Computed values

Crystal & System & Method & Remark & Result \\
\hline
bare Ta(110) & ordered monolayer of the phosphonic acid C6H7O3P (R-PO(OH)2 → RPO3* + H2, R = phenyl), 4.35 molecules per nm², 2 per cell & BEEF-vdW on rev-vdW-DF2 geometries & this kind of calculation missed its lab check; such changes were mostly too negative & work function shift relative to the uncoated surface -2.16 eV \\
clean h-La2O3(0001) surface & ordered monolayer of the phosphonic acid C10H6F17O3P (R-PO(OH)2 → RPO3H* + H*, R = 1H,1H,2H,2H-perfluorodecyl, H* on a surface anion), 2-molecule cell, 3.74 molecules/nm² & BEEF-vdW on rev-vdW-DF2 geometries & this kind of calculation missed its lab check; such changes were mostly too negative; protons moved, so the layer isn't quite the equation's product; includes a rearrangement of the surface & work function change upon coating (vacuum level shift, no band bending) 1.99 eV \\
bare Mo(110) substrate & ordered monolayer of the thiol C11H25NS (R-SH → RS* + ½ H2, R = 11-aminoundecyl), 1-molecule cell, 4.77 molecules/nm² & optB88-vdW on rev-vdW-DF2 geometries & this kind of calculation missed its lab check; such changes were mostly too negative; noisy by about 0.05 eV & work function shift relative to the uncoated surface -2.13 eV \\
bare Rh(111) substrate & ordered monolayer of the thiol C6H5F9S (R-SH → RS* + ½ H2, R = 1H,1H,2H,2H-perfluorohexyl), 2-molecule cell, 3.22 molecules/nm² & BEEF-vdW on rev-vdW-DF2 geometries & this kind of calculation missed its lab check; such changes were mostly too negative & work function shift relative to the uncoated surface 0.03 eV \\